Calculated properties

atomic Al adsorbed on Mo(111) / rev-vdW-DF2 / d_min(Al–Mo), adsorbate Al to surface Mo 2.61 Å